Calculated properties

NH$_2$/NH-terminated amorphous Si$_3$N$_4$ (4.3 NH$_2$/nm², 4.3 NH/nm²), (cyclopentadienyl)tris(dimethylamido)hafnium adsorbed on a full inhibitor layer of CF3COOH (bound by CF3COOH + NH2* → C2O2F3* + NH3; 3.4 per nm²), 1.16 nm² cell | r2SCAN+rVV10 (remark: one patch of a glass that a learned potential made; the slab has a lower form) | shortest Hf–F distance between the molecule and an inhibitor (Hf in the molecule, F in the inhibitor) 3.36 Å | elevation of the precursor's Hf above the highest non-hydrogen atom of the undisturbed layer 0.8 Å | Bader charge of the adsorbate 0.07 e